DFT results

alpha-Al$_{2}$O$_{3}$, $\mathrm{Fe_{i}}$ center, spin-1/2 defect with q = +3, phonon-electron scattering omitted, mean over crystal directions; r2SCAN + T-matrix and Boltzmann transport (remark: this method missed its lab check on dopants that give free carriers; the defect's scattering is probably a little low; leaves out scattering by the defect's spin or reorientation); lattice thermal conductivity at room temperature for a defect concentration of 1 × 10¹⁷ cm⁻³ 39.5 W/m-K; lattice thermal conductivity at room temperature for a defect concentration of 1 × 10¹⁸ cm⁻³ 39.3 W/m-K; k$_{L}$ (300 K, defect conc. 1e19 cm⁻³) 37.7 W/m-K; lattice thermal conductivity κ$_{L}$ (300 K, 1e20 defects/cm³) 28.5 W/m-K; k$_{L}$ (300 K, defect conc. 1e21 cm⁻³) 14.0 W/m-K
reaction MoI$_{2}$* + H* → MoI* + HI* on Si-terminated Mo$_{5}$Si$_{3}$(110); r2SCAN+rVV10//rev-vdW-DF2 (remark: the same calculation in rev-vdW-DF2 missed its lab check; the path's real top is probably higher; only an estimate, as no saddle converged); E$_{a}$ relative to separately adsorbed reactants 2.95 eV
Nb2N (P-31m), Sb migration by the interstitial mechanism; PBEsol on r2SCAN geometries (remark: not checked against measurements; a lower, disordered structure isn't counted); in-plane migration barrier, (001) plane 0.66 eV; E$_{m}$ (3D) 2.08 eV; solution energy at the highest saddle point, relative to bulk Sb 8.79 eV; true interstitial energy above the ground-state configuration on a host lattice site 0.17 eV; direct interstitial hopping barrier (no intermediate substitutional configuration) 0.49 eV
Ga/Zn(0001) (single adatom); PBEsol (remark: the same calculation in r2SCAN+rVV10 missed its lab check on metal adatoms); energy of adsorption from the free atom (negative for stable adsorption) -2.102 eV
HF* on Al/Cu-terminated θ-CuAl$_{2}$(101); r2SCAN+rVV10//rev-vdW-DF2 (remark: the same calculation in rev-vdW-DF2 missed its lab check on binding energies); harmonic Gibbs free energy of adsorption at 10 Pa and 200 °C 0.68 eV; harmonic Gibbs free energy of adsorption at 10 Pa and 300 °C 0.87 eV; harmonic Gibbs free energy of adsorption at 10 Pa and 400 °C 1.06 eV
h-BN, $\mathrm{B_{N}}$–$\mathrm{Al_{B}}$ center, at the measured lattice, charge +1, spin 1/2, about Cs symmetry, nucleus: N with 3 B at 1.40 to 1.46 Å, 2.71 Å from the atom with the most spin, mean of 2 alike; PBEsol on HSE06 geometries; isotropic hyperfine parameter A$_{iso}$ of ¹⁴N 0.65 MHz; axial part b of the ¹⁴N hyperfine interaction (A∥ = a$_{iso}$ + 2b) 2.31 MHz; ¹⁴N nuclear quadrupole coupling constant 0.67 MHz; integrated spin magnetization in the atom's Voronoi volume 0.043 electrons
aqueous-phase Si–C bond cleavage by H2O in a Si(OH)$_{3}$-CH$_{3}$ cluster model of low-k organosilicate glass, cluster-continuum, 1 added explicit waters, pure H2O, direct pathway without adduct intermediate; LC-ωPBE-D3(BJ)/SMD//B3LYP-D4 (remark: this method missed its lab check); G(reactant complex) − G(separated reactants) at 25 °C 16.2 kJ mol⁻¹; free-energy level of the transition state relative to the separated reactants, Si-O bond making with Si-C scission and H transfer, 25 °C 208.1 kJ mol⁻¹; ΔG of the product complex vs. separated reactants (25 °C) -68.4 kJ mol⁻¹
a free-standing (001) film of 6 cation layers cut from polar orthorhombic (Pca21) HfO2, polar axis c, 1×2 cell, with 2 × (OH⁻ added on the positive face and H⁺ added on the negative face), doped with 2 Sm for Hf and 1 O vacancy per 52 Å² cell, dopants in the outermost cation layer at the polarization's negative face; r2SCAN+rVV10 (remark: this method missed its lab check; the doped film is only metastable with the dopants in the middle; includes a rearrangement of a face with the dopants in the middle); E$_{seg}$, energy with the dopants at the segregated site minus that with them at the film center -0.551 eV per Sm